Simulation summary

We ran PBEsol on Ti2Co6B(111) surface (Fm-3m) (8.4 Å thin film) and found that its vacuum work function is 5.21 eV.
When Ru2AgCu3(110) surface (Amm2) (4.4 Å thin film) is calculated with MS1, the vacuum work function is 4.74 eV.
We ran r2SCAN on a neutral V_Zr center in a sheet of Hf2ZrS4Se2 (36-atom simulation cell) and found that its vacuum work function is 6.59 eV.
When Ti2NiAs(010) surface (P2_1/m) (7.1 Å thin film) is calculated with LDA, the vacuum work function is 4.03 eV.
When a film with its surfaces parallel to the (001) planes of MoNi2 (t_film ≈ 8 Å, surface ∥ parent {0001}_hex, Pt replacing the outermost Ni) is calculated with GAM, the vacuum work function is 5.07 eV.
When Zr3Zn4In2(110) surface (C2/m) (7.9 Å thin film) is calculated with r2SCAN+D3(BJ)-ATM, the vacuum work function is 4.25 eV.
When Sc3CoZn2(110) surface (P4/mmm) (6.8 Å thin film) is calculated with HISS (remark: doubtful), the vacuum work function is 3.83 eV.
When a freestanding sheet of Hf4ZrSe8Te2 (Cm) (2 ML) is calculated with rVV10, the vacuum work function is 5.11 eV.
When La2GaAl5(010) surface (Amm2) (13.2 Å thin film) is calculated with HSEsol+SOC, the vacuum work function is 3.49 eV.
We ran HSE06 on Sb4Te3(11-20) surface (R-3m) (10.8 Å thin film) and found that its vacuum work function is 4.69 eV.
We ran r2SCAN on MgYScAl(110) surface (F-43m) (7.5 Å thin film) and found that its vacuum work function is 3.93 eV.
When a film with its surfaces parallel to the (100) planes of Pd7Ni5 (film thickness ~11 Å) is calculated with LDA, the vacuum work function is 5.19 eV.
When the (010) surface of Sc3PTe (P21/m) (3.9 Å film) is calculated with PBEsol, the vacuum work function is 3.37 eV.
When SrY4In5(110) surface (P4/mmm) (8.0 Å thin film) is calculated with r2SCAN, the vacuum work function is 3.69 eV.
We ran r2SCAN on the (101) surface of Rh5Cu (P4/mmm) (7.8 Å film) and found that its vacuum work function is 4.61 eV.
We ran optB86b-vdW on CaPt2AlSi(100) surface (P4/nmm) (16.5 Å thin film) and found that its vacuum work function is 4.03 eV.
When RuRh4Al5(110) surface (P4/mmm) (6.3 Å thin film) is calculated with PBEsol, the vacuum work function is 4.84 eV.
We ran rev-vdW-DF2 on a freestanding sheet of CaC12 (P6/mmm) (layer number N = 1) and found that its vacuum work function is 3.77 eV.
We ran optPBE-vdW on NbPd3Zn2(110) surface (P4/mmm) (8.0 Å thin film) and found that its vacuum work function is 4.63 eV.
We ran v2-sregTM on CaMnIrGe2(100) surface (I-4m2) (8.0 Å thin film) and found that its vacuum work function is 3.78 eV.
When the (100) surface of PbCdSnTe3 (Imm2) (6.6 Å film) is calculated with HSEsol+SOC, the vacuum work function is 4.60 eV.
We ran vdW-DF-cx on Pd2Zn3Al2(100) surface (C2/m) (8.7 Å thin film) and found that its vacuum work function is 4.13 eV.
We ran PBEsol on Ti4SnTe8(001) surface (F-43m) (11.2 Å thin film) and found that its vacuum work function is 4.64 eV.
When a film with its surfaces parallel to the (110) planes of TiRh2Al3 (slab thickness of about 8 Å, surface indexed in the ordered cell) is calculated with HSE06, the vacuum work function is 4.43 eV.